Simulation summary

compound  space group  system  method  V/N [Å³/atom]
LiCd2InSe4  I-42m  +1.5% biaxial strain in the (001) plane  DFT-PBEsol  27.3